the aqueous cleavage of the Si-N bond of Si(NHSiH3)(NH2)2-NHSiH3 (a cluster model of silicon nitride) by H3PO4, 3 further explicit waters, etchant at 1 mol/L, associative path
functional: ωB97M-V/SMD//B3LYP-D4
remark: this method missed its lab check
electronic energy of the exit-channel complex relative to the separated-reactant asymptote: -133.5 kJ/mol

H2SO4-mediated Si–O bond hydrolysis in Si(OSiH3)F2–OSiH3 (SiO2 cluster model) in water, 3 further explicit waters, etchant at 1 mol/L, its parts already together, associative path
functional: ωB97M-V/SMD//B3LYP-D4
remark: this method missed its lab check
electronic energy of the exit-channel complex relative to the separated-reactant asymptote: -19.1 kJ/mol

Si–Ge bond cleavage in Si(GeH3)(OH)2-GeH3 (SiGe cluster model) by two HF molecules in aqueous solution, 3 further explicit waters, etchant at 1 mol/L, its parts already together, associative path
functional: ωB97M-V/SMD//B3LYP-D4
remark: this method missed its lab check
electronic energy of the exit-channel complex relative to the separated-reactant asymptote: -151.8 kJ/mol

aqueous cleavage of the B-O bond of B(OH)2-OPO(OH)2 (a cluster model of borophosphosilicate glass) by water (helped by H3PO4), 3 further explicit waters, etchant at 1 mol/L, associative path
functional: ωB97M-V/SMD//B3LYP-D4
remark: this method missed its lab check
electronic energy of the exit-channel complex relative to the separated-reactant asymptote: -85.4 kJ/mol

the aqueous cleavage of the Si-O bond of Si(OH)2F-OSiH3 (a cluster model of SiO2) by water (helped by HF), 3 further explicit waters, etchant at 1 mol/L, associative path
functional: ωB97M-V/SMD//B3LYP-D4
remark: this method missed its lab check
electronic energy of the exit-channel complex relative to the separated-reactant asymptote: -27.1 kJ/mol

Si–O bond hydrolysis of Si(OCH2CH3)3-OCH2CH3 in water, 3 further explicit waters, in pure water, associative path
functional: ωB97M-V/SMD//B3LYP-D4
remark: this method missed its lab check
electronic energy of the exit-channel complex relative to the separated-reactant asymptote: -47.7 kJ/mol

H3PO4-mediated Si–Ge bond hydrolysis in Si(GeH3)(OH)2–GeH3 (SiGe cluster model) in water, 3 further explicit waters, etchant at 1 mol/L, associative path
functional: ωB97M-V/SMD//B3LYP-D4
remark: this method missed its lab check
electronic energy of the exit-channel complex relative to the separated-reactant asymptote: -134.0 kJ/mol

Ge-Si bond oxidation in an aqueous medium with HO2⁻ as the oxidant (SiGe represented by a Ge(SiH3)2(OH)-SiH3 cluster), 3 further explicit waters, etchant at 1 mol/L, multistep oxidation
functional: ωB97M-V/SMD//B3LYP-D4
remark: this method missed its lab check
electronic energy of the exit-channel complex relative to the separated-reactant asymptote: -508.5 kJ/mol

the aqueous cleavage of the Si-Ge bond of Si(OSiH3)(GeH3)2-GeH3 (a cluster model of SiGe under its native oxide) by OH⁻, 3 further explicit waters, etchant at 1 mol/L, associative path
functional: ωB97M-V/SMD//B3LYP-D4
remark: this method missed its lab check
electronic energy of the exit-channel complex relative to the separated-reactant asymptote: -147.1 kJ/mol

the aqueous cleavage of the Si-Si bond of Si(SiH3)F2-SiH3 (a cluster model of silicon) by water, 3 further explicit waters, in pure water, associative path
functional: ωB97M-V/SMD//B3LYP-D4
remark: this method missed its lab check
electronic energy of the exit-channel complex relative to the separated-reactant asymptote: -140.7 kJ/mol

the aqueous cleavage of the Ge-O bond of Ge(OH)2F-OSiH3 (a cluster model of SiGe's oxide) by H2O2 (keeping its O-O bond), 3 further explicit waters, etchant at 1 mol/L, associative path
functional: ωB97M-V/SMD//B3LYP-D4
remark: this method missed its lab check
electronic energy of the exit-channel complex relative to the separated-reactant asymptote: -31.4 kJ/mol

the aqueous cleavage of the Si-O bond of Si(OSiH3)(OH)F-OSiH3 (a cluster model of SiO2) by acid hydrolysis with H3O⁺, 3 further explicit waters, etchant at 1 mol/L, associative path
functional: ωB97M-V/SMD//B3LYP-D4
remark: this method missed its lab check; probably too high, as the hydronium must stay beside the bond
electronic energy of the exit-channel complex relative to the separated-reactant asymptote: -23.4 kJ/mol

Si–O bond cleavage in the silicon oxynitride cluster model Si(NH2)2(OH)-OSiH3 by HF together with H3O⁺ in aqueous solution, 3 further explicit waters, etchant at 1 mol/L, its parts already together, associative path
functional: ωB97M-V/SMD//B3LYP-D4
remark: this method missed its lab check
electronic energy of the exit-channel complex relative to the separated-reactant asymptote: -186.1 kJ/mol

Si-Si bond cleavage in Si(SiH3)(OH)2-SiH3 (a cluster model of silicon) by HF2⁻ in aqueous solution, 3 further explicit waters, etchant at 1 mol/L, associative path
functional: ωB97M-V/SMD//B3LYP-D4
remark: this method missed its lab check
electronic energy of the exit-channel complex relative to the separated-reactant asymptote: -169.1 kJ/mol

the aqueous cleavage of the Si-Si bond of Si(OH)3-SiH3 (a cluster model of silicon) by OH⁻, 3 further explicit waters, etchant at 1 mol/L, associative path
functional: ωB97M-V/SMD//B3LYP-D4
remark: this method missed its lab check
electronic energy of the exit-channel complex relative to the separated-reactant asymptote: -185.8 kJ/mol

aqueous cleavage of the Si-O bond of Si(OH)3-OAl(OH)3⁻ (a cluster model of a silicate of Al) by HF2⁻, 3 further explicit waters, etchant at 1 mol/L, associative path
functional: ωB97M-V/SMD//B3LYP-D4
remark: this method missed its lab check; continuum solvation is poor at so high a charge; includes the metal's uptake of water; the metal may hold too few waters; forms with a further bridge, which can be much lower, were left out
electronic energy of the exit-channel complex relative to the separated-reactant asymptote: -62.7 kJ/mol

Si–N scission reaction between F⁻ and a water-solvated silicon nitride cluster (Si(OH)3-N(SiH3)2), 3 further explicit waters, etchant at 1 mol/L, associative path
functional: ωB97M-V/SMD//B3LYP-D4
remark: this method missed its lab check
electronic energy of the exit-channel complex relative to the separated-reactant asymptote: -67.0 kJ/mol

zirconium silicate model compound Si(OH)3-OZr(OH)3 undergoing H3PO4-facilitated Si–O hydrolysis in water, 3 further explicit waters, etchant at 1 mol/L, associative path
functional: ωB97M-V/SMD//B3LYP-D4
remark: this method missed its lab check; includes the metal's uptake of water; the metal may hold too few waters; forms with a further bridge, which can be much lower, were left out
electronic energy of the exit-channel complex relative to the separated-reactant asymptote: -157.3 kJ/mol

cleavage of the Si(OH)F-Si backbond by OH⁻ in water on an edge of the H-capped Si10 cage model of Si(100), 3 further explicit waters, etchant at 1 mol/L, associative path
functional: ωB97M-V/SMD//B3LYP-D4
remark: this method missed its lab check
electronic energy of the exit-channel complex relative to the separated-reactant asymptote: -180.9 kJ/mol

aqueous-phase scission of the germanium–oxygen bond in Ge(OH)3-OGe(OH)3 (a molecular model for GeO2) by HF, 3 further explicit waters, etchant at 1 mol/L, associative path
functional: ωB97M-V/SMD//B3LYP-D4
remark: this method missed its lab check
electronic energy of the exit-channel complex relative to the separated-reactant asymptote: -71.9 kJ/mol

the aqueous oxidation of the Ge-Si bond of Ge(SiH3)(OH)2-SiH3 (a cluster model of SiGe) by HOCl, 3 further explicit waters, etchant at 1 mol/L, multistep oxidation
functional: ωB97M-V/SMD//B3LYP-D4
remark: this method missed its lab check
electronic energy of the exit-channel complex relative to the separated-reactant asymptote: -450.1 kJ/mol

aqueous Al(OH)F(H2O)-OAl(OH)2(H2O) + HF2⁻ reaction (Al–O cleavage, Al2O3 cluster model), 3 further explicit waters, etchant at 1 mol/L, a path on which the metal first binds the new group
functional: ωB97M-V/SMD//B3LYP-D4
remark: this method missed its lab check; includes the metal's uptake of water; the metal may hold too few waters; forms with a further bridge, which can be much lower, were left out
electronic energy of the exit-channel complex relative to the separated-reactant asymptote: -149.4 kJ/mol

the aqueous cleavage of the Si-N bond of Si(NH2)F2-NHSiH3 (a cluster model of silicon nitride) by OH⁻, 3 further explicit waters, etchant at 1 mol/L, associative path
functional: ωB97M-V/SMD//B3LYP-D4
remark: this method missed its lab check
electronic energy of the exit-channel complex relative to the separated-reactant asymptote: -144.2 kJ/mol

Al silicate Al-O scission by H2PO4⁻ (Al(OH)2(H2O)-OSi(OH)3 cluster, aqueous phase), 3 further explicit waters, etchant at 1 mol/L, a path on which the metal first binds the new group
functional: ωB97M-V/SMD//B3LYP-D4
remark: this method missed its lab check; includes the metal's uptake of water; the metal may hold too few waters; forms with a further bridge, which can be much lower, were left out
electronic energy of the exit-channel complex relative to the separated-reactant asymptote: -104.1 kJ/mol

aqueous cleavage of the B-O bond of B(OH)2-OPO(OH)2 (a cluster model of borophosphosilicate glass) by acid hydrolysis with H3O⁺, 3 further explicit waters, etchant at 1 mol/L, associative path
functional: ωB97M-V/SMD//B3LYP-D4
remark: this method missed its lab check; probably too high, as the hydronium must stay beside the bond
electronic energy of the exit-channel complex relative to the separated-reactant asymptote: -67.2 kJ/mol

the aqueous cleavage of the Ta-O bond of TaO(OH)2-OTaO(OH)2 (a cluster model of Ta2O5) by two HF, 3 further explicit waters, etchant at 1 mol/L, its parts already together, a path on which the metal first binds the new group
functional: ωB97M-V/SMD//B3LYP-D4
remark: this method missed its lab check; includes the metal's uptake of water; the metal may hold too few waters; forms with a further bridge, which can be much lower, were left out
electronic energy of the exit-channel complex relative to the separated-reactant asymptote: -217.3 kJ/mol

Si–O scission in SiO2 by NH2OH(aq) (attacking atom: O, cluster model: Si(OH)2F-OSi(OH)3), 3 further explicit waters, etchant at 1 mol/L, associative path
functional: ωB97M-V/SMD//B3LYP-D4
remark: this method missed its lab check
electronic energy of the exit-channel complex relative to the separated-reactant asymptote: -31.5 kJ/mol

the aqueous cleavage of the Si-O bond of Si(OSiH3)2(NH2)-OSiH3 (a cluster model of silicon oxynitride) by water (helped by H3PO4), 3 further explicit waters, etchant at 1 mol/L, associative path
functional: ωB97M-V/SMD//B3LYP-D4
remark: this method missed its lab check
electronic energy of the exit-channel complex relative to the separated-reactant asymptote: -58.5 kJ/mol

Si etch reaction in which OH⁻(aq) accompanied by N(CH3)4⁺(aq) cleaves the Si-Si bond of the model cluster SiH(SiH3)2-SiH3, 3 further explicit waters, etchant at 1 mol/L, its parts already together, associative path
functional: ωB97M-V/SMD//B3LYP-D4
remark: this method missed its lab check
electronic energy of the exit-channel complex relative to the separated-reactant asymptote: -115.5 kJ/mol

water-induced Si–Si bond scission in the SiH(SiH3)(OH)-SiH3 cluster model of silicon in aqueous solution, 3 further explicit waters, in pure water, associative path
functional: ωB97M-V/SMD//B3LYP-D4
remark: this method missed its lab check
electronic energy of the exit-channel complex relative to the separated-reactant asymptote: -124.7 kJ/mol

the aqueous cleavage of the Si-O bond of Si(OSiH3)3-OH (a cluster model of SiO2) by H3PO4, 3 further explicit waters, etchant at 1 mol/L, associative path
functional: ωB97M-V/SMD//B3LYP-D4
remark: this method missed its lab check
electronic energy of the exit-channel complex relative to the separated-reactant asymptote: -51.7 kJ/mol

aqueous cleavage of the B-O bond of B(OH)2-OSi(OH)3 (a cluster model of borosilicate glass) by water (helped by H2PO4⁻), 3 further explicit waters, etchant at 1 mol/L, associative path
functional: ωB97M-V/SMD//B3LYP-D4
remark: this method missed its lab check
electronic energy of the exit-channel complex relative to the separated-reactant asymptote: -62.5 kJ/mol